| crystal | system | functional | remark | surface stress σs parallel to the 3.93 Å side of the cell (+ tensile, − compressive) [N/m] | surface stress τ transverse to the 3.93 Å unit-cell edge (τ > 0 tensile) [N/m] | absolute value of the shear surface stress τxy with x parallel to the 3.93 Å lattice vector [N/m] |
|---|---|---|---|---|---|---|
| free-standing (10-10) film of 4 cation layers cut from hexagonal (P-3m1) La2O3 | indexed on a 3.9 × 3.9 × 6.1 Å cell, bare | r²SCAN+rVV10 | not checked against measurements; it may have no barrier to the lower form; only metastable | 3.49 | -0.77 | 0.34 |